First-principles data

Within HSE06 hybrid DFT, Heusler TiPd2Sn (Fm-3m) is found to have a density of states within about 0.4 eV of the Fermi level of 0.428 states/eV per atom.